Computed values

the gas-phase ligand exchange Co(tmeda)Cl2 + Al(CH3)3 → Co(tmeda)(CH3)Cl + Al(CH3)2Cl, tmeda: tetramethylethylenediamine by r²SCAN-D4//ωB97X-D3(BJ) (remark: not checked against measurements) => reaction enthalpy at 298 K 24.4 kJ/mol
amorphous Si3N4 with 4.3 NH2 and 4.3 NH per nm², etch step (*N)Si(OH)3 + H2O(g) + H2O(g) → *NH + H2O(g) + Si(OH)4(g) (H2O breaking the last Si-N back bond, with a second H2O as the proton's relay; once the site has reacted with 2 H2O), at the Si that starts bonded to O at 1.63, O at 1.64, O at 1.64 and N at 1.71 Å, whose 1.71 Å bond breaks, 1.16 nm² cell by HSE06-D3(BJ)//r²SCAN+rVV10 (remark: one patch of a glass that a learned potential made; one site of one small amorphous model; the surface is metastable, as it has a lower form) => computed gap of the thin slab with its surface states (before the step) 4.67 eV, highest occupied level of the slab (before the step, relative to vacuum) -5.70 eV, lowest unoccupied level of the slab (before the step, relative to vacuum) -1.03 eV, computed gap of the thin slab with its surface states (at the transition state) 4.86 eV